Crystal, System, Method, Remark, "Electron binding energy of occupied level 2, numbered downward from the highest with degenerate levels taken together [eV]", "Electron binding energy of occupied level 3, numbered downward from the highest with degenerate levels taken together [eV]", "Electron binding energy of occupied level 4, numbered downward from the highest with degenerate levels taken together [eV]", "Electron binding energy of occupied level 5, numbered downward from the highest with degenerate levels taken together [eV]", "Electron binding energy of occupied level 6, numbered downward from the highest with degenerate levels taken together [eV]"
gaseous PbS2, name: lead disulfide, G0W0@ωB97X-D3(BJ)//ωB97X-D3(BJ), not checked against measurements, 10.7, 11.6, 15.7, 21.2, 22.0